Formula	Symmetry	Case	Method	Remark	Result
Au2Ga4Sr3	C2/m, No. 12	-	SCAN+rVV10	-	density of states within about 0.2 eV of the Fermi energy 0.480 states/eV per atom
CrN2Ni(110) surface	I-42d, No. 122	4.5 Å thick film	r2SCAN meta-GGA	doubtful	density of states within about 0.2 eV of the Fermi energy 0.539 states/eV per atom; spin polarization near the Fermi level 35.16 %; highest spin moment of any atom 1.579 Bohr magnetons
Ag4Ca5Zn	-	slab cut parallel to the (101) plane, around 7 Å thick, {510} surface in the parent cubic setting, substitutional Cu on the outermost Ag sites	DFT (PBEsol)	-	density of states within about 0.2 eV of the Fermi energy 0.619 states/eV per atom
GaYZn2	-	slab cut parallel to the (10-10) plane, thickness ≈ 7 Å, indices referred to the ordered cell, La substituted for the outermost Y	HSE06 hybrid DFT	-	density of states within about 0.2 eV of the Fermi energy 0.381 states/eV per atom
Cu2Sc2Sn(110) surface	Cmmm, No. 65	15.8 Å thick film	DFT-LDA	-	density of states within about 0.2 eV of the Fermi energy 0.826 states/eV per atom
CoPdY4(010) surface	C2/c, No. 15	13.1 Å thick film	HSE06 hybrid DFT	-	density of states within about 0.2 eV of the Fermi energy 0.882 states/eV per atom
Ca2Ir2GaAl	C2/c	(001) surface, 6.2 Å film	DFT (PBEsol)	-	density of states within about 0.2 eV of the Fermi energy 0.507 states/eV per atom
Ag2In3(100) surface	C2/m, No. 12	9.0 Å thick film	HSE06 hybrid DFT	-	density of states within about 0.2 eV of the Fermi energy 0.339 states/eV per atom
AgAuTa(110) surface	P4/nmm, No. 129	6.0 Å thick film	r²SCAN+SOC	-	density of states within about 0.2 eV of the Fermi energy 0.503 states/eV per atom
FePtTa4(101) surface	P4/mcc, No. 124	7.9 Å thick film	SCAN+rVV10	-	density of states within about 0.2 eV of the Fermi energy 0.916 states/eV per atom
CoNi3Pt(11-20) surface	R3m, No. 160	5.1 Å thick film	HSE06 hybrid DFT	-	density of states within about 0.2 eV of the Fermi energy 0.227 states/eV per atom; spin polarization near the Fermi level 13.94 %; highest spin moment of any atom 2.274 Bohr magnetons
Au2Cu3	Immm, No. 71	-	SG4	-	density of states within about 0.2 eV of the Fermi energy 0.282 states/eV per atom